Q: What does GGA-PBE give for Ag$_{5}$CuIn$_{2}$ [Pmm2] (+1% uniaxial strain along [010])?
A: The longest In–X distance (X = first-shell neighbor) is 3.023 angstrom and the average strain perpendicular to the loading direction is -0.371 %.

Task: estimate the LAK result for Sr$_{2}$TiRuO$_{6}$ [I4/m] (+0.8% biaxial strain in the (001) plane).
Answer: net magnetic moment μ 0.20 μ_B/atom

Q: What does HSE give for Ga4P2AsSb [R3m]?
A: The theoretical E$_{g}$ (direct) is 0.419 eV.

Q: What does GGA-PBE give for lutetium scandate [P2/m]?
A: The ⟨d⟩ from the Lu site to its 7 NNs is 2.296 angstrom.

Task: estimate the revPBE result for B2 CoGa (on the lattice of CoAl).
Answer: net magnetic moment μ 0.00 μ_B/atom

Q: What does TPSS give for ScAlN$_{2}$ [R$\bar{3}$m]?
A: The volume per atom is 10.0 A^3/atom.

Q: What does GGA-PBE give for LiBiGe$_{2}$O$_{6}$ [P4/mmm] (at 6 GPa)?
A: The lowest optical phonon frequency at Γ (imaginary shown as negative) is -223.8 1/cm.

Q: What does vdW-DF2 give for BiIn$_{2}$GaO$_{6}$ [R3]?
A: The conduction-band effective mass is 1.13 mₑ.

Task: estimate the GGA-PBEsol result for ZrTi$_{3}$O$_{8}$ [P2/m].
Answer: unit-cell parameter a 4.648 angstrom, cell length b 3.030 angstrom, c-axis lattice parameter 9.317 angstrom, calculated density 4.592 g/cm3, ⟨d$_{NN}$⟩ 1.969 angstrom and conventional unit-cell parameter β 90.16 deg

Q: What does GGA-PBE give for CoTi$_{2}$Al [R3m] (on the lattice of CoCu2Al) (remark: doubtful)?
A: The electronic DOS in a window of about ±0.2 eV centered on the Fermi energy is 0.997 states/eV per atom.

Task: estimate the MACE-MPA-0 (machine-learned potential) result for Mg$_{3}$CdZn$_{2}$O$_{6}$ [Cm] (+2.4% biaxial strain in the (001) plane).
Answer: elastic strain energy 7.344 meV/atom and average in-plane stress (tensile positive) 3.631 GPa

Q: What does r²SCAN give for PbCoF5 [P21/c]?
A: The net magnetic moment μ is 0.00 μ_B/atom.

Q: What does rSCAN give for ZrPtNi$_{2}$Si$_{4}$ [Pm] (+4.5% shear strain between [010] and [001])?
A: The electronic DOS in a window of about ±0.2 eV centered on the Fermi energy is 0.368 states/eV per atom.

Task: estimate the vdW-DF-cx result for CdPbSe$_{2}$ [P4mm] (at 2 GPa).
Answer: electronic DOS in a window of about ±0.2 eV centered on the Fermi energy 0.212 states/eV per atom and Fermi-surface average of v$_{F}$ 3.510 10⁵ m/s

Q: What does LDA give for Pb$_{3}$BrI$_{5}$ [P3m1] (remark: without LO-TO splitting)?
A: The highest phonon wavenumber at q = 0 (without LO–TO splitting) is 134 1/cm.

Q: What does GGA-PBE give for Ba$_{4}$CaZr$_{5}$O$_{15}$ [Cmmm] (+1% uniaxial strain along [001])?
A: The volume per atom is 15.0 A^3/atom.